At the PBEsol ΔSCF on r2SCAN+rVV10 geometries level, a Br atom (in Br2Sb; bonded to Sb; one of 2 alike) of the adsorbed product of the step O-H* + SbBr3 → O-SbBr2* + HBr on α-cristobalite SiO₂(101) surface with 4.9 single silanol groups per nm² (coverage 0.61 × 10¹⁴ cm⁻²) (remark: not checked against measurements; the product may have lower forms; less sure, as electrons probably drifted into a level that the hole pulls down) shows a Br 3d5/2 binding energy minus that of Br bonded to Sb in gaseous SbBr₃ of -0.96 eV.